DFT results

[vdW-DF3-opt1] triclinic AuPSeS (P1): energy relative to the composition-weighted average of AuPS2 and AuPSe2 in their Cm forms = 4.078 meV per atom